Formula, Space group, System, Theory, Remark, Substitutional energy [eV]
NaSn5, #113, "In-on-Na substitution (InNa), site fraction 1/4", LDA, doubtful: it includes the strain energy of another functional's geometry, 0.93